First-principles data

formula	space group	method	optical absorption per unit volume of a small spherical particle in water between 400 and 700 nm [μm²/μm³]	optical absorption per unit volume of a small spherical particle in water between 700 and 1350 nm [μm²/μm³]
NiIrSi	Pnma	r²SCAN	14	4.1